DFT results

* Hf2Ni3Cu4 in C2/m, (001) surface, 12.0 Å film: r2SCAN+rVV10 vacuum work function 4.88 eV
* Ni2CuIn2, (11-20) thin film, with a thickness of about 8 Å, orientation given in the ordered crystal's own axes: HISS vacuum work function 4.40 eV